Calculated properties

1. Y₂ZrO₅ in Cmcm, ion: Li, by: interstitial, directions: 1: r2SCAN (on a learned potential's structures, which DFT didn't relax again where its forces were small, with any size correction from that potential's own relaxations) lowest energy barrier for long-range migration of interstitial Li 0.671 eV
2. Li₂ZrTeO₆ in R3, ion: Li, by: interstitial, directions: 1: r2SCAN (on a learned potential's structures, which DFT didn't relax again where its forces were small, with any size correction from that potential's own relaxations) lowest energy barrier for long-range migration of interstitial Li 0.87 eV